Calculated properties

Formula, Space group, Theory, Result
TlSrI3, No. 63, HSEsol, theoretical VBM–CBM gap 4.0 eV
Rb2CoO3, No. 12, r2SCAN+rVV10, atomic volume 19 Å³ per atom